{"compound": "Si27C18O45H54 model of organosilicate glass (SiCOH) with a methyl-to-silicon ratio of 2:3", "system": "reaction Si-O + HBr → Si-Br + H-O of one molecule with one Si-O bond, one representative site, d(Si–O) = 1.62 Å, ∠Si–O–Si = 150°, attacked Si bound to 3 O + 1 C, leaving O to 2 Si", "method": "rev-vdW-DF2 on r²SCAN+rVV10 geometries", "remark": "not checked against measurements; the glass is a bond-switching model", "reactant complex energy with respect to the isolated molecule and the empty glass [eV]": -0.20}
{"compound": "normal-density amorphous SiO2 generated by bond switching", "system": "reaction Si-O + H2O → Si-OH + H-O of one molecule with one Si-O bond, one representative site, d(Si–O) = 1.6 Å, ∠Si–O–Si = 156°, attacked Si bound to 4 O, leaving O to 2 Si", "method": "r²SCAN on r²SCAN+rVV10 geometries", "remark": "not checked against measurements; the glass is a bond-switching model", "reactant complex energy with respect to the isolated molecule and the empty glass [eV]": -0.35}
{"compound": "hydrogenated amorphous silicon carbide (SiC:H) with 42% H (modelled as Si40C44H60)", "system": "reaction Si-Si + HCl → Si-Cl + H-Si of one molecule with one Si-Si bond, at one 2.4 Å bond picked as typical, with the attacked Si bonded to 1 H, 1 C and 2 Si, and the leaving Si to 3 C and 1 Si at angles of 89°, 111° and 119° to the bond", "method": "PBE0-D3(BJ) on r²SCAN+rVV10 geometries", "remark": "not checked against measurements; the glass is a bond-switching model", "reactant complex energy with respect to the isolated molecule and the empty glass [eV]": -0.25}
{"compound": "amorphous Si36N22C28H54 (SiCN:H, [H] = 39 at.%)", "system": "reaction Si-C + NH3 → Si-NH2 + H-C of one molecule with one Si-C bond, for one representative 1.85 Å Si–C bond, attacked Si coordinated by 1 N and 3 C, leaving C by 1 H and 3 Si, at 104°, 111° and 116° to the breaking bond", "method": "r²SCAN on r²SCAN+rVV10 geometries", "remark": "not checked against measurements; the glass is a bond-switching model", "reactant complex energy with respect to the isolated molecule and the empty glass [eV]": -0.20}
{"compound": "BPSG oxide with atomic ratios B/Si = 3/14 and P/Si = 2/14 (simulation cell Si28B6P4O75)", "system": "reaction Si-O + H2 → Si-H + H-O of one molecule with one Si-O bond, at one 1.62 Å bond selected for low product energy, attacked Si coordinated by 4 O, leaving O by 1 B and 1 Si, Si–O–B angle 121°", "method": "PBE0-D3(BJ) on r²SCAN+rVV10 geometries", "remark": "not checked against measurements; the glass is a bond-switching model; other bonds change too; includes a lasting rearrangement of the glass", "reactant complex energy with respect to the isolated molecule and the empty glass [eV]": 0.03}